DFT results

crystal, theory, result
CHC(O)CHCC adsorbed on Rh(100), rev-vdW-DF2, adsorbate net charge from Bader charge analysis -0.86 e; ΔΦ_ads at an area of 1.16 nm² per adsorbate -0.21 eV; ω_max of the adsorbate (harmonic) 3074 1/cm
MoI adsorbed on Mo/Si-terminated tetragonal MoSi2(110), rev-vdW-DF2, adsorbate net charge from Bader charge analysis -0.37 e; ΔΦ_ads at an area of 1.25 nm² per adsorbate 0.01 eV; ω_max of the adsorbate (harmonic) 236 1/cm